According to r²SCAN-D4//ωB97X-D3(BJ), the dipolar dissociation (DD) channel e⁻ + ZrCl(NH2) → Cl⁻ + [Zr(NH2)]⁺ + e⁻ (gas phase) (remark: not checked against measurements; a ground state's spin is unsure) has a thermochemical threshold energy at 0 K of 7.72 eV.

At the B2GP-PLYP-D3(BJ)//ωB97X-D3(BJ) level, the gas-phase dissociative ionization e⁻ + ZrCp2Me2 → ZrCp2Me + CH3⁺ + 2 e⁻ (remark: not checked against measurements) shows a thermochemical threshold energy at 0 K of 12.41 eV.